Bi1 La8 Se7 in Fm3̄m was studied in DFT (r2SCAN), where its ratio of the second-greatest to the greatest of the three principal plasma energies equals 1, its share of sunlight that a flat surface absorbs equals 52 %, its transmittance of daylight through a film 10 nm thick equals 65 %, its plasmonic quality −ε1/ε2 at 633 nm equals 0.00, its reflectance at 633 nm equals 16 % and its contrast of the reflectance between polarisations at 633 nm equals 0 points.
Within r2SCAN+rVV10, Pd1 S2 Zr1 in P3m1 is found to have a volume of 19.3 Å³ per atom.
Experiment gives B1 F7 S1 (phase not stated) a formation enthalpy of -2025 kJ/mol (298 K). B1 F7 S1 in P6₃mc was studied in r2SCAN+rVV10, where its formation energy equals -2.37 eV per atom.
Ga3 In1 Mg4 N8 Sr2 in P2/m was studied in Meep, on r2SCAN with the gap of HSE06, where its wire-grid extinction ratio at 193 nm equals 46.2 dB and its wire-grid transmittance at 193 nm equals 27 %.
O7 Ti1 V2 in C2/c was studied in r2SCAN+U, where its formation energy equals -2.56 eV per atom.
Within DFT (r2SCAN), the (10-10) surface of PtAg in P-6m2 is found to have a surface energy of 1.34 J/m².
Mg3 O6 W1 in Pc was studied in r2SCAN+U, where its formation energy equals -2.72 eV per atom.
Within DFT (r2SCAN), B1 H1 Pd3 in R3̄c is found to have a bulk modulus of 181 GPa.
Al2 K1 Na1 Te4 in P4/mcc was studied in r2SCAN+rVV10, where its volume equals 30.1 Å³ per atom.
Within linear response in r2SCAN, Al2 Y1 Zn10 in Fmmm is found to have an electron-phonon coupling λ of 0.40.
Bi7 Te1 in R3̄m was studied in r2SCAN+rVV10, from the optical spectrum, where its plasma energy of the free electrons equals 2.69 eV.
Hf6 N15 Sc8 Zn1 in R3̄m was studied in DFT (r2SCAN), where its volume equals 11.7 Å³ per atom.
K1 Na2 O4 P1 in P2₁/c was studied in DFT (r2SCAN), where its formation energy equals -2.38 eV per atom.
Experimentally, HfO2 (phase not stated) has a thermal conductivity of 1.1 W/(m K) (298 K). Within Boltzmann equation in r2SCAN, rutile HfO2 in P42/mnm (temperature: 300, grain: 20) is found to have a mean lattice thermal conductivity at 300 K by the Boltzmann equation in r2SCAN of 26.37 W/(m K), a lattice thermal conductivity in its worst direction at 300 K by the Boltzmann equation in r2SCAN of 22.34 W/(m K), a ratio of the best direction's lattice thermal conductivity to the worst's at 300 K by the Boltzmann equation in r2SCAN of 1.54, a mean width of the phonons, as a share of their frequency, at 300 K by the Boltzmann equation in r2SCAN of 1.42 %, a share of the lattice thermal conductivity that is tunnelling between modes at 300 K by the Boltzmann equation in r2SCAN of 0.80 % and a mean lattice thermal conductivity in r2SCAN at 300 K in grains of 20 nm of 8.9 W/(m K).
langbeinite (K₂Mg₂(SO₄)₃) was studied in hybrid DFT (HSE06) (remark: without LO-TO splitting), where its highest zone-center phonon frequency equals 1275 cm⁻¹.
Within DFT (r2SCAN), Be1 Cu1 Si3 in R3m is found to have a density of 3.33 g/cm³, an energy above competing phases of 115 meV/atom, a cohesive energy of 4.28 eV/atom and a states at Fermi level of 0.18 per eV per atom.
B4 Be2 F4 H3 N5 in R3 was studied in r2SCAN+rVV10, where its volume equals 9.9 Å³ per atom.
Within DFT (r2SCAN), GaTiTaO6 in P42nm is found to have a density of 6.80 g/cm³, an energy above competing phases of 23 meV/atom and a cohesive energy of 6.46 eV/atom.
F4 Mg15 N1 O14 Ti2 in Pm was studied in DFT (r2SCAN), where its density equals 3.66 g/cm³, its energy above competing phases equals 21 meV/atom, its cohesive energy equals 5.34 eV/atom and its states at Fermi level equals 0.04 per eV per atom.
Within r2SCAN+rVV10, CdInSeI in R3m is found to have a computed band gap of 1.25 eV.
Al1 Ca1 Hg1 Na1 S4 in Pc was studied in DFT (PBEsol), where its formation energy equals -1.13 eV per atom.
Sb2TeO8 in P21/c was studied in hybrid DFT (HSE06), where its formation energy equals -1.07 eV per atom.
Within DFT (r2SCAN), Bi4 Cu3 La3 in I4̄3d is found to have a bulk modulus of 67 GPa.
Within DFT (r2SCAN), Co1 Cu1 Sn2 Ti2 in P4̄m2 is found to have a density of 7.22 g/cm³, an energy above competing phases of -55 meV/atom and a cohesive energy of 4.45 eV/atom.
Ag2 Pd3 Se4 in P2₁/c was studied in hybrid DFT (HSE06), where its computed least direct gap equals 0.50 eV, its density equals 8.03 g/cm³ and its energy above competing phases equals 7 meV/atom.
Within DFT (r2SCAN), Nd1 O6 Ta1 Ti1 in Pna2₁ is found to have a shear modulus of 96 GPa and a Young's modulus of 245 GPa.
Within r2SCAN+U, Ag2BiNi2V3O12 in I41/acd (temperature: 300) (remark: without scattering by spins) is found to have a lattice thermal conductivity in its best direction at 300 K by the Boltzmann equation in r2SCAN+U of 1.09 W/(m K), a mean lattice thermal conductivity with one isotope of each element at 300 K by the Boltzmann equation in r2SCAN+U of 1.08 W/(m K), a lattice thermal conductivity along a at 300 K by the Boltzmann equation in r2SCAN+U of 1.09 W/(m K), a lattice thermal conductivity along b at 300 K by the Boltzmann equation in r2SCAN+U of 1.09 W/(m K) and a lattice thermal conductivity along c at 300 K by the Boltzmann equation in r2SCAN+U of 1.06 W/(m K).
Cu6 O8 Pb1 in Fm3̄m was studied in r2SCAN+U, where its energy above competing phases equals 22 meV/atom.
cinnabar-type HgSe (temperature: 600, bands: hse06, carriers: electrons, doping: 19) was studied in strained cells' stresses (r2SCAN+rVV10), where its longitudinal modulus, as AMSET was given it equals 44 GPa.
Within DFT (r2SCAN), orthorhombic ZnGeN₂ in Pna2₁ (temperature: 300, grain: 20) is found to have a lattice thermal conductivity along c at 300 K by the Boltzmann equation in r2SCAN of 68.84 W/(m K).
Nb1 W1 Zr7 in R3 was studied in DFT (r2SCAN), where its formation energy equals 0.08 eV per atom.
Within DFT (r2SCAN), Be4 Co3 Pt1 in P4/mmm is found to have a density of 9.06 g/cm³, an energy above competing phases of 39 meV/atom, a cohesive energy of 4.71 eV/atom and a states at Fermi level of 0.37 per eV per atom.